Computed values

DFT-PBEsol run on Bi₂RuTiO₆ [C2/m, No. 12], at 4 GPa finished: density of states within about 0.2 eV of the Fermi energy = 0.374 states/eV per atom